Calculated properties

r2SCAN on r2SCAN+rVV10 geometries run on non-crystalline SiO₂ carrying 4.1 OH per nm² of surface, adsorbed product of the step O-H* + SiH(NMe2)3 → O-SiH(NMe2)2* + HNMe2, areal coverage of 0.69 per square nanometer (remark: one small patch, and a learned potential made the glass; the surface is metastable, as it has a lower form; the product may have lower forms) finished: vacuum-level shift upon adsorption (vs. the adsorbate-free surface) = -0.39 eV
r2SCAN on r2SCAN+rVV10 geometries run on fluorinated monoclinic HfO2(-111), with 18.3 F per nm², intact adsorbed aniline, coverage 0.76 per nm² (remark: the surface is metastable, as it has a lower form; a bond of the surface opens) finished: vacuum-level shift upon adsorption (vs. the adsorbate-free surface) = -0.94 eV
r2SCAN on r2SCAN+rVV10 geometries run on Si(100)-(2×1) with the dangling bond of every dimer atom saturated by one Cl, intact adsorbed HfF4, areal coverage of 0.85 per square nanometer (remark: at best metastable, as a reacted form is lower) finished: vacuum-level shift upon adsorption (vs. the adsorbate-free surface) = 0.51 eV
r2SCAN on r2SCAN+rVV10 geometries run on F-terminated amorphous Al₂O₃ (7.2 F nm⁻²), intact adsorbed HfCl4, areal coverage of 0.90 per square nanometer (remark: one small patch, and a learned potential made the glass; the surface is metastable, as it has a lower form; at best metastable, as a reacted form is lower) finished: vacuum-level shift upon adsorption (vs. the adsorbate-free surface) = 0.59 eV
r2SCAN on r2SCAN+rVV10 geometries run on amorphous Si₃N₄ surface with 4.3 NH₂ and 4.3 NH groups per nm², intact adsorbed Si2Cl6, areal coverage of 0.86 per square nanometer (remark: one small patch, and a learned potential made the glass; the surface is metastable, as it has a lower form) finished: vacuum-level shift upon adsorption (vs. the adsorbate-free surface) = 1.60 eV
r2SCAN on r2SCAN+rVV10 geometries run on amorphous InGaZnO4 with 6.9 OH per nm², reacted hexafluoroacetylacetone (enol) (split into C5HF6O2 (on Ga) and H (on O)), coverage 0.86 per nm² (remark: one small patch, and a learned potential made the glass; the surface is metastable, as it has a lower form; other products may be lower) finished: vacuum-level shift upon adsorption (vs. the adsorbate-free surface) = 0.11 eV
r2SCAN on r2SCAN+rVV10 geometries run on hydroxyl-covered monoclinic ZrO₂(1̄11) with a bridging OH density of 4.5 × 10¹⁴ cm⁻², intact adsorbed acetylacetone (enol), areal coverage of 0.75 per square nanometer (remark: at best metastable, as a reacted form is lower; a bond of the surface opens) finished: vacuum-level shift upon adsorption (vs. the adsorbate-free surface) = -0.34 eV